ScTaInC [P6̄m2, hexagonal], P6̄m2-ordered, unlike-pair fraction 0%
functional: PET-MAD-S 1.6 (machine-learned potential)
energy relative to the P-6m2 order with 33% unlike pairs: 63.30 meV/atom

ordered AlSe₀.₅S₀.₅ [P6̄m2, hexagonal], P6̄m2-ordered, unlike-pair fraction 0%
functional: LDA
remark: doubtful: it includes the strain energy of another functional's geometry
energy relative to the P-6m2 order with 33% unlike pairs: -0.117 meV/atom

ordered InSe₀.₅S₀.₅ [P6̄m2, hexagonal], P6̄m2-ordered, unlike-pair fraction 0%
functional: PBE+D3
remark: doubtful: it includes the strain energy of another functional's geometry
energy relative to the P-6m2 order with 33% unlike pairs: -0.181 meV/atom

ordered GaSe₀.₅S₀.₅ [P3m1, trigonal], P3m1-ordered, unlike-pair fraction 0%
functional: r²SCAN
remark: doubtful: it includes the strain energy of another functional's geometry
energy relative to the P-6m2 order with 33% unlike pairs: 0.140 meV/atom